underdense amorphous InGaZnO4 of density 5.53 g/cm³, O atom (bonded to 2 Ga; 3.76 Å from the defect) at interstitial H (charge +1; as a hydroxyl; nearest metals In at 2.6 Å, In at 2.7 Å, Zn at 2.8 Å, Zn at 3.0 Å and In at 3.1 Å) by r2SCAN meta-GGA (remark: not checked against measurements; a learned potential made the glass; without the cell's charged background, about 0.2 eV higher per unit of positive charge; with the core hole its sign may differ) → initial-state O 1s binding-energy shift (relative to its element's mean in the defect-free film) -0.85 eV, initial-state O 1s binding-energy shift (relative to the same atom without the defect) -0.12 eV